{"formula": "Ag₂CdSnSe₂Te₂", "sg": "#39", "xc": "OFR2", "remark": "doubtful: it includes the strain energy of another functional's geometry", "heat of formation [eV per atom]": -0.21}
{"formula": "NbSnS4", "sg": "P2/m", "xc": "HSE06+D3(BJ)", "heat of formation [eV per atom]": -0.82}
{"formula": "RhPd₄Zn₅", "sg": "#123", "xc": "PET-MAD-S 1.6 (machine-learned potential)", "heat of formation [eV per atom]": -0.59}
{"formula": "Sr₂IrPtO₆", "sg": "#164", "xc": "LDA", "remark": "doubtful: it includes the strain energy of another functional's geometry", "heat of formation [eV per atom]": -1.87}
{"formula": "Ce2N2Cl5", "sg": "Cmmm", "xc": "HSE06", "remark": "doubtful: it includes the strain energy of another functional's geometry", "heat of formation [eV per atom]": -0.97}
{"formula": "Cr₂Al₉", "sg": "#14", "xc": "SevenNet-0 (machine-learned potential)", "heat of formation [eV per atom]": -0.11}
{"formula": "Mg2Cu3Si", "sg": "R-3m", "xc": "rev-vdW-DF2", "remark": "doubtful: it includes the strain energy of another functional's geometry", "heat of formation [eV per atom]": -0.21}
{"formula": "Na4LiI5", "sg": "R-3m", "xc": "r²SCAN", "heat of formation [eV per atom]": -1.58}
{"formula": "Ba₂LuBiO₆", "sg": "#148", "xc": "SCAN", "heat of formation [eV per atom]": -2.69}
{"formula": "SnSTe", "sg": "#10", "xc": "r2SCAN+rVV10", "heat of formation [eV per atom]": -0.33}
{"formula": "FeNiZn₄Cd₂", "sg": "#123", "xc": "MACE-MPA-0 (machine-learned potential)", "heat of formation [eV per atom]": 0.07}
{"formula": "TaCu", "sg": "P21/m", "xc": "HSE06", "heat of formation [eV per atom]": 0.17}
{"formula": "LiCd₂GaSe₄", "sg": "#121", "xc": "WC", "remark": "doubtful: it includes the strain energy of another functional's geometry", "heat of formation [eV per atom]": -0.72}
{"formula": "Na3VSe4", "sg": "Immm", "xc": "MACE-MPA-0 (machine-learned potential)", "heat of formation [eV per atom]": -0.78}
{"formula": "Li3ZnSc8Ni4", "sg": "I4/mmm", "xc": "PET-OMat-S (machine-learned potential)", "heat of formation [eV per atom]": -0.26}
{"formula": "AlB7P6As2", "sg": "P3m1", "xc": "RPA@r2SCAN", "heat of formation [eV per atom]": -0.30}
{"formula": "BaSbAs", "sg": "#11", "xc": "LDA", "remark": "doubtful: it includes the strain energy of another functional's geometry", "heat of formation [eV per atom]": -0.81}
{"formula": "ScMo₂B₆", "sg": "#191", "xc": "r²SCAN", "heat of formation [eV per atom]": -0.58}
{"formula": "RuCuZn₂", "sg": "#123", "xc": "PBEsol", "heat of formation [eV per atom]": -0.09}
{"formula": "CsHgScF₆", "sg": "#149", "xc": "PBEsol", "heat of formation [eV per atom]": -2.87}
{"formula": "K₅AgO₂Te", "sg": "#123", "xc": "PBEsol", "heat of formation [eV per atom]": -1.03}
{"formula": "MgCdCu₃Ga", "sg": "#186", "xc": "PBEsol", "heat of formation [eV per atom]": -0.19}
{"formula": "Sr₂Rh₂Ni", "sg": "#71", "xc": "r²SCAN", "heat of formation [eV per atom]": -0.18}
{"formula": "AgZn₂GaO₄", "sg": "#39", "xc": "r2SCAN+rVV10", "remark": "doubtful: it includes the strain energy of another functional's geometry", "heat of formation [eV per atom]": -1.47}